Simulation summary

tetragonal CoN₂Y [I4̄2d, #122] by r2SCAN => formation energy -0.66 eV per atom